Simulation summary

r2SCAN run on rhodium iridium boride (RhIr2B2) (space group P21/m, monoclinic) finished: mean Bader charge (Rh) = -0.03 e, mean Bader charge (Ir) = -0.26 e, mean Bader charge (B) = 0.28 e
r2SCAN run on Ba-Rh-Pd-In compound Ba2RhPdIn4 (space group Amm2, orthorhombic) finished: mean Bader charge (Ba) = 1.20 e, mean Bader charge (Rh) = -1.07 e, mean Bader charge (Pd) = -0.99 e, mean Bader charge (In) = -0.08 e
r2SCAN run on MgZrCu2 (space group Fm-3m) finished: mean Bader charge (Mg) = 1.55 e, mean Bader charge (Zr) = 1.35 e, mean Bader charge (Cu) = -1.45 e
r2SCAN run on lanthanum nickel silicide (La3Ni3Si2) (space group Pnma, orthorhombic) finished: mean Bader charge (La) = 1.23 e, mean Bader charge (Ni) = -0.94 e, mean Bader charge (Si) = -0.45 e
r²SCAN+rVV10 run on C10H10LiNO3 (space group C2, monoclinic) finished: mean Bader charge (Li) = 0.90 e, mean Bader charge (C) = 0.33 e, mean Bader charge (O) = -1.31 e, mean Bader charge (N) = -1.30 e, mean Bader charge (H) = 0.10 e
r²SCAN+rVV10 run on Na3TaSe2S2 (space group Fmm2, orthorhombic) finished: mean Bader charge (Na) = 0.87 e, mean Bader charge (Ta) = 1.98 e, mean Bader charge (Se) = -1.16 e, mean Bader charge (S) = -1.13 e
r2SCAN run on Ca-Nb-Ru compound CaNb2Ru3 (space group P4/mmm, tetragonal) finished: mean Bader charge (Ca) = 1.24 e, mean Bader charge (Nb) = 1.26 e, mean Bader charge (Ru) = -1.25 e
r2SCAN run on Sr-Pd-Pt compound Sr6PdPt (space group R-3, rhombohedral) finished: mean Bader charge (Sr) = 0.92 e, mean Bader charge (Pd) = -2.66 e, mean Bader charge (Pt) = -2.83 e
r2SCAN run on Cu3Si (space group Pmmm) finished: mean Bader charge (Cu) = -0.01 e, mean Bader charge (Si) = 0.02 e
r2SCAN run on cesium potassium osmium oxide (Cs3K2OsO6) (space group C2/m, monoclinic) finished: mean Bader charge (Cs) = 0.82 e, mean Bader charge (K) = 0.84 e, mean Bader charge (Os) = 2.71 e, mean Bader charge (O) = -1.15 e
r2SCAN run on Ca-Cu-In compound Ca4CuIn12 (space group Im-3m, cubic) finished: mean Bader charge (Ca) = 1.32 e, mean Bader charge (Cu) = -0.42 e, mean Bader charge (In) = -0.40 e
r2SCAN run on Ba-Ag-In compound Ba2AgIn (space group P4/mmm, tetragonal) finished: mean Bader charge (Ba) = 1.12 e, mean Bader charge (Ag) = -1.00 e, mean Bader charge (In) = -1.23 e
r2SCAN run on Ba-Au-Sn-Bi compound Ba2Au3Sn4Bi (space group P-4m2, tetragonal) finished: mean Bader charge (Ba) = 1.31 e, mean Bader charge (Au) = -1.03 e, mean Bader charge (Sn) = 0.18 e, mean Bader charge (Bi) = -0.24 e
r2SCAN run on calcium nickel arsenide (Ca3Ni2As4) (space group C2/m, monoclinic) finished: mean Bader charge (Ca) = 1.42 e, mean Bader charge (Ni) = -0.36 e, mean Bader charge (As) = -0.89 e
r2SCAN run on barium tin fluoride (BaSn2F11) (space group Cmmm, orthorhombic) finished: mean Bader charge (Ba) = 1.81 e, mean Bader charge (Sn) = 2.86 e, mean Bader charge (F) = -0.68 e
r²SCAN+rVV10 run on Rb3Mg2PaSe6 (space group C2/m) finished: mean Bader charge (Rb) = 0.78 e, mean Bader charge (Mg) = 1.69 e, mean Bader charge (Pa) = 2.22 e, mean Bader charge (Se) = -1.32 e
r2SCAN run on Mg3Ni2Ge3 (space group Cmcm) finished: mean Bader charge (Mg) = 1.61 e, mean Bader charge (Ni) = -0.83 e, mean Bader charge (Ge) = -1.06 e
r2SCAN run on NiPd2Ge4 (space group R-3m) finished: mean Bader charge (Ni) = -0.19 e, mean Bader charge (Pd) = -0.44 e, mean Bader charge (Ge) = 0.27 e
r2SCAN run on barium gallium silicide (Ba3Ga2Si3) (space group Cmcm, orthorhombic) finished: mean Bader charge (Ba) = 1.14 e, mean Bader charge (Ga) = -0.45 e, mean Bader charge (Si) = -0.84 e
r2SCAN run on CaZnSi (space group Pnma) finished: mean Bader charge (Ca) = 1.35 e, mean Bader charge (Zn) = -0.11 e, mean Bader charge (Si) = -1.24 e
r2SCAN run on K3Ga2(PO4)3 (space group Pna21, orthorhombic) finished: mean Bader charge (K) = 0.89 e, mean Bader charge (Ga) = 2.04 e, mean Bader charge (P) = 3.87 e, mean Bader charge (O) = -1.53 e
r2SCAN run on Ba-Mg-Ag-In compound Ba2MgAg4In3 (space group P-4m2, tetragonal) finished: mean Bader charge (Ba) = 1.27 e, mean Bader charge (Mg) = 1.30 e, mean Bader charge (Ag) = -0.89 e, mean Bader charge (In) = -0.10 e
r²SCAN+U run on V2O3 (space group Iba2) finished: mean Bader charge (V) = 1.95 e, mean Bader charge (O) = -1.30 e
r²SCAN+rVV10 run on Li2ZrGeTe4 (space group P2/m, monoclinic) finished: mean Bader charge (Li) = 0.90 e, mean Bader charge (Zr) = 1.81 e, mean Bader charge (Ge) = 0.53 e, mean Bader charge (Te) = -1.03 e